formula; space group; system; theory; remark; result
Co-Al compound CoAl; Pm-3m; in shear on (112) along [-1-11], other stresses relaxed; PBEsol; not checked against measurements; critical engineering shear strain at the stress peak 38.5 %
As vacancy near the interface of pseudomorphic Al0.25Ga0.75As on GaAs(001); -; 9.2 Å into the GaAs from interface 1, at a site bonded to 4 Ga; HSE06; one site in one model; "net spin moment of the cell at charge +3 0.00 μB; minimum gallium–gallium separation across the vacancy in the +3 charge state 4.85 angstrom"
amorphous ternary oxide containing indium and gallium in a mole ratio of 1 to 2; -; "O atom (bonded to 3 Ga; 3.43 Å from the defect) at an O vacancy holding one H (charge -1; as H on metal; the missing O was bonded to 1 In and 3 Ga; nearest metals Ga at 1.7 Å, Ga at 1.9 Å, Ga at 2.2 Å, In at 2.5 Å and Ga at 3.4 Å)"; r2SCAN; "not checked against measurements; a learned potential made the glass; it may ionize in a larger cell; metals trap two of the electrons, and in HSE06 such forms are almost never as stable as charge +1; without the cell's charged background, about 0.2 eV higher per unit of positive charge; with the core hole its sign may differ"; "initial-state O 1s core-level binding energy shift relative to the O average in the defect-free film -0.64 eV; ΔE_B(O 1s, initial state) with respect to the same site in the defect-free cell 0.16 eV"
amorphous In-Ga-Zn oxide (In:Ga:Zn = 1:3:2); -; "15 O atoms (those within 4 Å of the defect) at an O vacancy holding one H (charge -1; as H on metal; the missing O was bonded to 2 Ga and 1 Zn; nearest metals Ga at 1.5 Å, Ga at 1.7 Å, Zn at 2.3 Å, Ga at 3.2 Å and Ga at 3.3 Å)"; r2SCAN; "not checked against measurements; a learned potential made the glass; metals trap two of the electrons, and in HSE06 such forms are almost never as stable as charge +1; without the cell's charged background, about 0.2 eV higher per unit of positive charge"; mean O 1s ΔBE (initial state, same atoms, defective minus defect-free) -0.08 eV
2H-MoS2 (P63/mmc) substitutionally doped with tantalum to 5.8×10²⁰ cm⁻³ (3.12% of the molybdenum sites); -; bulk layered crystal, periodic array of neutral dopants, at the undoped r2SCAN+rVV10 lattice, no spin-orbit coupling; HSE06 on r2SCAN+rVV10 geometries; not checked against measurements; "change in VBM energy due to doping, with the host atom cores as reference 0.117 eV; spectral weight retained by the valence band edge 96 %; fraction of the valence band edge state on tantalum 2.3 %; doping-induced conduction band edge shift (aligned at the host cores) 0.028 eV; band-unfolding weight of the CBM state 97 %; fraction of the conduction band edge state on tantalum 0.3 %"
Ga/V-codoped HfO2 in the antipolar Pbca phase, 9.38 cation% Ga and 9.38 cation% V; -; stress-free, one quasi-random Hf26Ga3V3O64 cell; r2SCAN; not checked against measurements; energy referenced to the polar Pca21 structure 42.1 meV per formula unit
amorphous ternary oxide containing gallium and zinc in a mole ratio of 5 to 1; -; "O atom (neighbours Ga at 1.81 Å (which has 3 O), Ga at 1.96 Å (4 O), Zn at 2.11 Å (6 O); 2.78 Å from the defect) at an O vacancy (charge +1; the missing O was bonded to 3 Ga; nearest metals Ga at 1.5 Å, Ga at 1.7 Å, Ga at 3.0 Å, Ga at 3.2 Å and Ga at 3.6 Å)"; HSE06 on r2SCAN geometries; "a learned potential made the glass; this form is never the stable one in HSE06"; "s-like net spin within the atom's PAW radius 0.005 electrons; spin-up minus spin-down p occupancy of the atom's PAW sphere 0.055 electrons"
α-cristobalite SiO2 (101) with a trimethylsiloxy grafting density of 2.4 nm⁻² and a surface OH density of 2.4 nm⁻²; -; "Cl atom (bonded to Al; one of 2 alike) of intact adsorbed AlMeCl2, coverage 0.61 per nm²"; r2SCAN ΔSCF on r2SCAN+rVV10 geometries; "its lab check passed, but had no case like this; one of several forms of this termination"; binding energy E_b of the chlorine 2p3/2 level with respect to the vacuum level of the surface without adsorbates (calibrated to one measured line) 203.64 eV
Sc_Ta in ε-TaN(10-11) (N termination, site depth 0.6 Å); -; -; RPBE on rescaled rev-vdW-DF2 geometries; the same calculation in rev-vdW-DF2 missed its lab check on pure metals; "formation energy of substitutional Sc on the Ta site (referenced to the elemental solids) -1.80 eV; energy change on moving the impurity to this site from an equivalent site 3.7 Å below the surface -0.62 eV"
acac ligand loss from Al(acac)Cl* to form AlCl* + acac* on the Al/Ru-terminated (110) surface of RuAl; -; acac: acetylacetonate; rev-vdW-DF2; this method puts whole depositions too far uphill; reaction energy at infinite separation of the adsorbed species 0.62 eV
Si2CN4; Aea2; Cr incorporated on the C sublattice; DD-RSH-CAM; "the carriers may be the host's own; a charge may not be stable; this method missed its lab check"; lowest stable charge state -4 e
amorphous InGaZnO4 with 6.9 OH per nm²; -; "band of the bend of OH bonded to Ga and W (mixed with the W-F stretch of F bonded to W; the lower in wavenumber of 2 such; one mode per cell) at the reacting site after the step O-H* + WF6 → O-WF5* + HF, 1.2 nm² cell"; r2SCAN+rVV10; "such values missed their lab check in r2SCAN+rVV10; one small patch, and a learned potential made the glass; the product may have lower forms"; harmonic vibrational frequency 695 1/cm